{"compound": "RuNiAl3", "space_group": "I4mm, tetragonal", "system": "biaxial ε_∥ = -1%, (110) plane", "method": "GGA-PBE", "density of states within about 0.2 eV of the Fermi level [states/eV per atom]": 0.317, "energy relative to the unstrained cell [meV/atom]": 2.899, "mean in-plane stress, positive in tension [GPa]": -3.381}